DFT results

CdSe (space group P42/mnm), (001) surface, 4.3 Å film by HSE06 => conduction band minimum below the vacuum level 3.35 eV [experimental value: CdSe (wurtzite, P63mc): electron affinity = 4.95 eV (300 K)]
Mg2GeSe4 (space group I-42m), (101) surface, 15.7 Å film by PBEsol => conduction band minimum below the vacuum level 4.46 eV
AgInSe2(11-20) surface (space group #160), film thickness 6.5 Å by HSE03 (remark: doubtful: this k-mesh is coarse for a metal) => conduction band minimum below the vacuum level 4.48 eV
BiSb3Se4Te2 (space group Cm), sheet, 3 layers by r²SCAN+D3(BJ)-ATM (remark: doubtful) => conduction band minimum below the vacuum level 4.65 eV
KLiS(100) surface (space group #129), film thickness 12.8 Å by HSE06 => conduction band minimum below the vacuum level 1.31 eV
ordered Bi2S2.5Se0.5(010) surface (space group #12), film thickness 8.1 Å by r2SCAN => conduction band minimum below the vacuum level 4.52 eV
PtS2Cl2 (space group #12), freestanding sheet, 4-layer slab by r²SCAN+rVV10 => conduction band minimum below the vacuum level 6.18 eV
PbS(010) surface (space group #11), film thickness 8.0 Å by WC => conduction band minimum below the vacuum level 3.49 eV [experimental value: PbS (Fm-3m): electron affinity = 4.6 eV (300 K)]
ordered In0.5Al0.5As0.5Sb0.5(110) surface (space group #31), film thickness 7.5 Å by LDA => conduction band minimum below the vacuum level 3.93 eV
Bi2Sb4SeTe8 (space group #12), freestanding sheet, 2-layer slab by HSE06+D3(BJ) => conduction band minimum below the vacuum level 4.32 eV
Ga2AlAs3(100) surface (space group #5), film thickness 12.0 Å by r2SCAN => conduction band minimum below the vacuum level 4.01 eV
SrLaAgSe3(100) surface (space group #11), film thickness 22.9 Å by PBEsol => conduction band minimum below the vacuum level 4.13 eV